crystal & case & functional & remark & net spin magnetic moment in charge state +4 [μ_B] \\
\hline
an O vacancy with added 2 H near the interface of orthorhombic HfO2(100) on amorphous SiO2 & 0.7 Å into the orthorhombic HfO2 from interface 1 & HSE06 & one site in one model; the passivant doesn't stay bonded at the defect; its depth differs with its charge & 0.00 \\